Computed values

When a two-atom system of uncharged Y and La in free space (putative electronic ground state) is calculated with scalar-relativistic r²SCAN, the energy separation of the two lowest-lying electronic configurations found at an internuclear distance of 1.1 Å is 0.06 eV, the energy separation of the two lowest-lying electronic configurations found at an internuclear distance of 1.2 Å is 0.67 eV, the energy separation of the two lowest-lying electronic configurations found at an internuclear distance of 1.3 Å is 0.72 eV, the energy separation of the two lowest-lying electronic configurations found at an internuclear distance of 1.4 Å is 0.64 eV, the energy separation of the two lowest-lying electronic configurations found at an internuclear distance of 1.5 Å is 0.78 eV and the energy separation of the two lowest-lying electronic configurations found at an internuclear distance of 1.6 Å is 0.72 eV.
When an isolated pair of neutral Cr and Lu atoms (lowest electronic state found) is calculated with scalar-relativistic r²SCAN, the energy separation of the two lowest-lying electronic configurations found at an internuclear distance of 1.8 Å is 0.84 eV, the energy separation of the two lowest-lying electronic configurations found at an internuclear distance of 2 Å is 0.34 eV, the energy separation of the two lowest-lying electronic configurations found at an internuclear distance of 2.2 Å is 0.23 eV and the energy separation of the two lowest-lying electronic configurations found at an internuclear distance of 2.4 Å is 0.41 eV.